DFT results

At the B3LYP-D4/C-PCM level, the intermediate that forms when the F⁻ ion cleaves the Al–O bond of an aqueous AlCl2(H2O)-OAl(OH)2(H2O) cluster representing Al2O3 (3 further explicit waters, etchant at 1 mol/L, a path on which the metal first binds the new group; at this point: with the bond whole and a new group other than water on the metal) shows an Al(central)–O(leaving) bond length of 1.930 Å, an aluminum–fluorine distance in the new bond of 1.779 Å and an angle between the newly formed bond and the leaving-group bond of 89 deg.